compound	symmetry	system	theory	remark	surface energy σ [J/m2]
(110) ZnPt4Fe surface	P4/mmm	film 3.9 angstroms in thickness	HSE06	doubtful: it includes the strain energy of another functional's geometry	1.96
(11-20) TlCsTe surface	P3m1	film 14.9 angstroms in thickness	r²SCAN+SOC	-	0.13